Simulation summary

RPBE run on W_Sc substitutional defect at the Al3Sc(111)/Ru(0001) coincidence-lattice interface, one solute per 0.87 nm² of interface, lattice-matched at 3:13 surface cells with a 16.1° twist, mismatch strain of 2.7% and 2.7% taken up by Ru (remark: not checked against measurements; an idealized interface, with no sites tried inside the Ru) finished: ΔE_seg for the lowest-energy segregation site, bulk Al3Sc substitutional reference (negative = attractive) = -1.18 eV
DFT-r2SCAN run on Ta on a grain-boundary Al site in L12 Al3Sc (Σ11 symmetric tilt, plane (113), axis [1-10]), one segregated atom for every 1.11 nm² of boundary (remark: not checked against measurements) finished: ΔE_seg for the lowest-energy segregation site, bulk Al3Sc substitutional reference (negative = attractive) = -0.35 eV
DFT-r2SCAN run on Co on the Sc site at the coincidence interface between Al3Sc(111) and Ta-terminated TaN(0001) in the WC structure, interfacial solute density of one atom per 0.87 nm², 1:4 surface cells in coincidence at 0°, TaN side strained by -1.6% and -1.6% (remark: not checked against measurements; an idealized interface, with no sites tried inside the TaN) finished: ΔE_seg for the lowest-energy segregation site, bulk Al3Sc substitutional reference (negative = attractive) = -0.68 eV
DFT-r2SCAN run on Ni on the Al site at the coincidence interface between Al3Sc(111) and O-terminated α-quartz SiO2(0001), Al-site substitutional solute 3.0 Å off the interface plane, 1 solute per 0.87 nm², 3:4 surface-cell ratio, 30° in-plane rotation, SiO2 under 1.7% and 1.7% strain (remark: not checked against measurements; an idealized interface, with no sites tried inside the SiO2; the partner has distorted; a lower structure may exist) finished: solute segregation energy, referenced to a substitutional site in bulk Al3Sc (negative values favour segregation) = -0.17 eV